RbBiIn2I6 (space group R3, No. 146) / DFT (r2SCAN) / formation energy: -0.88 eV per atom
ScHfNbO6 (space group P-31c, No. 163) / WC (remark: doubtful: it includes the strain energy of another functional's geometry) / formation energy: -3.19 eV per atom
Ta2NiPdAl2 (space group C2/m) / DFT (r2SCAN) / formation energy: -0.49 eV per atom
YRh2PtB (space group P4/mmm, No. 123) / RPA@r2SCAN (remark: doubtful: it includes the strain energy of another functional's geometry) / formation energy: -0.88 eV per atom
Cd2Mg2S3Te (space group R3m, No. 160) / PET-OMAD-S+D3(BJ) (machine-learned potential) / formation energy: -0.94 eV per atom
ordered HfGa0.5Al0.5 (space group Fm-3m, No. 225) / DFT (r2SCAN) / formation energy: -0.24 eV per atom
Pd4AgAl5 (space group P4/mmm, No. 123) / hybrid DFT (HSE06) / formation energy: -0.85 eV per atom
RbBrF2 (space group P63/mmc, No. 194) / r2SCAN+D3(BJ) / formation energy: -1.96 eV per atom
AgGa4AlS8 (space group P-42m) / hybrid DFT (HSE06) / formation energy: -0.82 eV per atom
InGa3S4Te2 (space group P1, No. 1) / SCAN+rVV10 / formation energy: -0.60 eV per atom
L11 PtCu / WC (remark: doubtful: it includes the strain energy of another functional's geometry) / formation energy: -0.14 eV per atom
SrHgAsI (space group R-3m) / r2SCAN+rVV10 (remark: doubtful: it includes the strain energy of another functional's geometry) / formation energy: -1.13 eV per atom
ScAuAg (space group I4mm, No. 107) / DFT (r2SCAN) / formation energy: -0.63 eV per atom
ordered Al0.5Ga1.5Te3 (space group P1, No. 1) / SevenNet-0 (machine-learned potential) / formation energy: -0.38 eV per atom
YHBrI (space group P63mc, No. 186) / vdW-DF-cx / formation energy: -1.64 eV per atom
Cs2Ag2HfSeS3 (space group P1, No. 1) / MACE-MPA-0 (machine-learned potential) / formation energy: -1.05 eV per atom
YGaO2S (space group P4mm, No. 99) / DFT (LDA) / formation energy: -2.60 eV per atom
BNbO4 (space group F-43m, No. 216) / SOGGA11 / formation energy: -2.50 eV per atom
SrCaLa2Pt8 (space group C2/m) / hybrid DFT (HSE06) / formation energy: -0.96 eV per atom
CaAu5 (space group F-43m, No. 216) / hybrid DFT (HSE06) / formation energy: -0.41 eV per atom
BaSrCuAs2 (space group Cmc21, No. 36) / hybrid DFT (HSE06) / formation energy: -0.89 eV per atom
AgInSeTe (space group I212121, No. 24) / DFT (PBEsol) / formation energy: -0.28 eV per atom
NbZnPt2 (space group P4/mmm, No. 123) / DFT (r2SCAN) / formation energy: -0.41 eV per atom
SrMg4Sc (space group F-43m, No. 216) / AM05 / formation energy: 0.01 eV per atom
ZnCoB (space group P4/nmm, No. 129) / DFT (LDA) / formation energy: -0.09 eV per atom
Au2AgZn (space group C2/m, No. 12) / vdW-DF-C09 (remark: doubtful: it includes the strain energy of another functional's geometry) / formation energy: -0.14 eV per atom
AgAuCd2Ga2Te6 (space group P1, No. 1) / MACE-MPA-0 (machine-learned potential) / formation energy: -0.34 eV per atom
Ti2V2Ru (space group R-3m, No. 166) / SCAN+rVV10 / formation energy: -0.26 eV per atom
NiAu2Ag (space group Cm, No. 8) / DFT (r2SCAN) / formation energy: 0.13 eV per atom
LuWN3 (space group Ama2) / DFT (PBEsol) / formation energy: -1.03 eV per atom
CaZn3O4 (space group Amm2, No. 38) / PBEsol+D3(BJ) / formation energy: -1.85 eV per atom
CsKPdH2 (space group R3m, No. 160) / PET-OMat-S (machine-learned potential) / formation energy: -0.25 eV per atom